When Cu2Ni3Co2Ru (C2/m) is calculated with DFT (PBEsol), the density of states within about 0.4 eV of the Fermi energy is 1.392 states/eV per atom, the near-E_F spin polarization is -35.10 %, the max. atomic spin moment m_s is 1.397 μB and the mixing enthalpy with respect to Immm RuNi5Cu2 and Immm RuCo5Cu2 is 17.53 meV/atom.